Computed values

[PET-OMat-S+D3(BJ) (machine-learned potential)] tetragonal ordered Mg₀.₅Cd₀.₅S [P4̄m2], -3.6% biaxial strain in (001), no Poisson relaxation: strain energy = 26.00 meV atom⁻¹, mean in-plane normal stress in the tension-positive convention = -5.276 GPa